{"compound": "the reaction Mo(CH2CHCH2)Cp(CO)2(g) + 8 NH3(g) → Mo(s) + 8 HCN(g) + 2 CO(g) + 13 H2(g)", "method": "optB88-vdW//rev-vdW-DF2", "remark": "this method missed its lab check, putting depositions too far uphill", "electronic energy of reaction [eV]": 17.82, "Gibbs free energy change at 200 °C for gaseous reactants and products each at 1 bar [eV]": 5.66, "Gibbs free energy change at 300 °C for gaseous reactants and products each at 1 bar [eV]": 3.77, "Gibbs free energy change at 400 °C for gaseous reactants and products each at 1 bar [eV]": 1.85}
{"compound": "the reaction Ru(CH2CHCHCH2)(CO)3(g) + 3 CH3OH(g) → Ru(s) + CH2CHCHCH2(g) + 6 HCHO(g)", "method": "optB88-vdW//rev-vdW-DF2", "remark": "this method missed its lab check, putting depositions too far uphill", "electronic energy of reaction [eV]": 4.91, "Gibbs free energy change at 200 °C for gaseous reactants and products each at 1 bar [eV]": 2.29, "Gibbs free energy change at 300 °C for gaseous reactants and products each at 1 bar [eV]": 1.85, "Gibbs free energy change at 400 °C for gaseous reactants and products each at 1 bar [eV]": 1.41}
{"compound": "reaction Ir(CH2CHCH2)3(g) + 9 (CH3)2NNH2(g) → Ir(s) + 9 CH3NCH2(g) + 9 HCN(g) + 33/2 H2(g)", "method": "RPBE//rev-vdW-DF2", "remark": "this method missed its lab check, putting depositions too far uphill", "electronic energy of reaction [eV]": 11.71, "Gibbs free energy change at 200 °C for gaseous reactants and products each at 1 bar [eV]": -9.74, "Gibbs free energy change at 300 °C for gaseous reactants and products each at 1 bar [eV]": -13.25, "Gibbs free energy change at 400 °C for gaseous reactants and products each at 1 bar [eV]": -16.81}
{"compound": "reaction Rh(acac)(CO)2(g) → Rh(s) + CH2CO(g) + C2H2(g) + 3 CO(g) + 3/2 H2(g)", "system": "acac: acetylacetonate", "method": "optB88-vdW//rev-vdW-DF2", "remark": "this method missed its lab check, putting depositions too far uphill", "electronic energy of reaction [eV]": 6.75, "Gibbs free energy change at 200 °C for gaseous reactants and products each at 1 bar [eV]": 2.20, "Gibbs free energy change at 300 °C for gaseous reactants and products each at 1 bar [eV]": 1.39, "Gibbs free energy change at 400 °C for gaseous reactants and products each at 1 bar [eV]": 0.59}